We ran DFT (r2SCAN) on GaMnRh (P6₃/mmc) and found that its field gradient Vzz (Mn) is -0.89 ×10²¹ V/m², its field gradient's asymmetry (Mn) is 0.00, its quadrupole coupling size (Mn) is 7.13 MHz, its highest NQR line (Mn) is 2.14 MHz, its field gradient Vzz (Rh) is 8.41 ×10²¹ V/m² and its field gradient's asymmetry (Rh) is 0.00. When Co₂La₆Pd (P3̄1m) is calculated with r²SCAN+rVV10, the field gradient Vzz (La) is -3.01 ×10²¹ V/m², the field gradient's asymmetry (La) is 0.21, the quadrupole coupling size (La) is 15.0 MHz, the highest NQR line (La) is 3.20 MHz, the field gradient Vzz (Co) is -0.28 ×10²¹ V/m² and the field gradient's asymmetry (Co) is 0.00. We ran DFT (r2SCAN) on AcO₂PPu (Cmcm) and found that its field gradient Vzz (Ac) is 26.0 ×10²¹ V/m², its field gradient's asymmetry (Ac) is 0.58, its field gradient Vzz (P) is -0.67 ×10²¹ V/m², its field gradient's asymmetry (P) is 0.68, its field gradient Vzz (O) is -0.96 ×10²¹ V/m² and its field gradient's asymmetry (O) is 0.98. When quadruple perovskite YCu3Fe4O12 (Im-3) is calculated with r²SCAN+U, the field gradient Vzz (Y) is 0.00 ×10²¹ V/m², the field gradient Vzz (Cu) is -13.7 ×10²¹ V/m², the field gradient's asymmetry (Cu) is 0.26, the quadrupole coupling size (Cu) is 72.7 MHz, the highest NQR line (Cu) is 36.8 MHz and the field gradient Vzz (Fe) is -0.87 ×10²¹ V/m². When O₆SbUZn (P3̄1c) is calculated with r²SCAN+U, the field gradient Vzz (Zn) is 0.89 ×10²¹ V/m², the field gradient's asymmetry (Zn) is 0.00, the quadrupole coupling size (Zn) is 2.62 MHz, the highest NQR line (Zn) is 0.787 MHz, the field gradient Vzz (Sb) is 1.42 ×10²¹ V/m² and the field gradient's asymmetry (Sb) is 0.00. When Sr2MgCu2Zn (Ibam) is calculated with DFT (r2SCAN), the field gradient Vzz (Sr) is 1.90 ×10²¹ V/m², the field gradient's asymmetry (Sr) is 0.77, the quadrupole coupling size (Sr) is 14.0 MHz, the highest NQR line (Sr) is 2.21 MHz, the field gradient Vzz (Mg) is 0.64 ×10²¹ V/m² and the field gradient's asymmetry (Mg) is 0.29. We ran r²SCAN+rVV10 on As₄CaSr₅ (Immm) and found that its field gradient Vzz (Ca) is 5.24 ×10²¹ V/m², its field gradient's asymmetry (Ca) is 0.14, its quadrupole coupling size (Ca) is 5.17 MHz and its highest NQR line (Ca) is 1.11 MHz. We ran DFT (r2SCAN) on CaGa₅Ir (P4/mmm) and found that its field gradient Vzz (Ca) is -0.31 ×10²¹ V/m², its field gradient's asymmetry (Ca) is 0.00, its quadrupole coupling size (Ca) is 0.311 MHz and its highest NQR line (Ca) is 0.067 MHz. We ran DFT (r2SCAN) on Fe₁₂Mn₁₇ (I4̄3m) and found that its field gradient Vzz (Fe) is -2.57 ×10²¹ V/m² and its field gradient's asymmetry (Fe) is 0.56. We ran r²SCAN+rVV10 on NiVTe2 (Cmce) and found that its field gradient Vzz (Ni) is -0.51 ×10²¹ V/m², its field gradient's asymmetry (Ni) is 0.43, its quadrupole coupling size (Ni) is 1.98 MHz, its highest NQR line (Ni) is 1.02 MHz, its field gradient Vzz (V) is -2.36 ×10²¹ V/m² and its field gradient's asymmetry (V) is 0.33. When F₆LiScV (P4₂nm) is calculated with r²SCAN+U, the field gradient Vzz (Li) is -0.044 ×10²¹ V/m², the field gradient's asymmetry (Li) is 0.23, the quadrupole coupling size (Li) is 0.043 MHz, the highest NQR line (Li) is 0.022 MHz, the field gradient Vzz (Sc) is 2.02 ×10²¹ V/m² and the field gradient's asymmetry (Sc) is 0.81. When AgMg₂N (Cmcm) is calculated with DFT (r2SCAN), the field gradient Vzz (Ag) is -2.42 ×10²¹ V/m², the field gradient's asymmetry (Ag) is 0.73, the field gradient Vzz (N) is -2.59 ×10²¹ V/m², the field gradient's asymmetry (N) is 0.46, the quadrupole coupling size (N) is 1.28 MHz and the highest NQR line (N) is 1.11 MHz.